According to r2SCAN meta-GGA, K2TaSbO6 in P4/mmm has a crystallographic density D_x of 6.302 g cm⁻³, a mean nearest-neighbor separation of 2.149 Å, a lattice constant a of 3.981 Å, a lattice parameter c of 7.928 Å and a mean distance d_avg of the 6 nearest atoms from the Sb site of 1.986 Å.

At the GGA-PBEsol level, Y6ScGaN8 in P2/m (remark: doubtful: the gap is so narrow that the bands may be inverted) shows a harmonic average of the effective mass of holes over crystal directions of 0.370 m_e.

According to WC, V3Mn3Sn2 in No. 38 (biaxially strained by +1.6% in the (001) plane) has a total magnetic moment per atom of 0.4 μB/atom.

According to r2SCAN meta-GGA, ScCuCr2S4 in No. 123 (P = 5 GPa) has a lattice constant a of 4.400 Å, a lattice parameter c of 6.490 Å, a crystallographic density D_x of 4.503 g cm⁻³, a mean nearest-neighbor separation of 2.290 Å, a shortest S nearest-neighbour distance of 2.320 Å and a longest center-to-vertex distance in the S coordination polyhedron of 2.320 Å.